thortveitite-type Cd2V2O7, -3.6% biaxial strain in the (001) plane by DFT-PBE (remark: doubtful) => harmonic mean of the directional hole effective masses 2.181 m_e